Simulation summary

Q: What does PBEsol ΔSCF on r2SCAN+rVV10 geometries give for a surface Pt atom (bonded to 9 Pt, and to Zn of the adsorbate; level with the adsorbate-free surface's top heavy atom; one of 3 alike) beside the adsorbed product of the step ZnEt2 → ZnEt* + Et* on Pt(111) (clean surface) (surface coverage 0.94 nm⁻²) (remark: its lab check passed, but had no case like this; the program warned about the relaxation's electronic state; the product may have lower forms)?
A: The Pt 4f7/2 BE (vs. EF, one-point calibration to experiment) is 70.85 eV and the EB(Pt 4f7/2) − EB(substrate Pt 4f7/2) is -0.21 eV.